Computed values

PBE+D3(BJ) predicts that HfZrS$_{3}$Te (#8) (remark: doubtful) has a density of states within about 0.2 eV of the Fermi level of 0.106 states/eV per atom.
GGA-PBE gives a neutral As-site vacancy (site 1 of 2) in Ga$_{3}$PAs$_{2}$ (#156) (24-atom cell) a mean outward shift of the defect site's first shell of neighbours of -0.163 Å and a largest shift of a host atom of 0.575 Å.